Simulation summary

1. In<sub>2</sub>Si (P-3): r2SCAN magnetic moment 0.00 μB per atom
2. PrCd<sub>3</sub>O<sub>5</sub> (P-6m2): r2SCAN density 6.40 g/cm³, energy above competing phases 242 meV/atom, states at Fermi level 0.09 per eV per atom
3. NiFeHfO5 (Pc): r2SCAN+U magnetic moment 0.12 μB per atom
4. In2BiSb (P2/m): r2SCAN+rVV10 volume 34.7 Å³ per atom